crystal & space group & case & functional & work function [eV] \\
\hline
Ga1 Ru2 V2 & Cmcm, #63 & (110) surface, t$_{film}$ = 11.9 Å & DFT-LDA & 3.70 \\